L12 Pt3Ti, uniaxially strained by -2% along [111]
functional: HSE06 hybrid DFT
DOS within ~0.2 eV of EF: 0.208 states/eV per atom
average band velocity magnitude at EF: 3.662 10⁵ m/s
elastic strain energy: 7.610 meV per atom
σ_uniaxial (tensile > 0): -8.182 GPa

MoCrSi3C5 (space group R3m)
functional: HSE06 hybrid DFT
DOS within ~0.2 eV of EF: 0.093 states/eV per atom
spin polarization around the Fermi energy: 12.36 %
largest local magnetic moment (spin contribution): 2.143 μ_B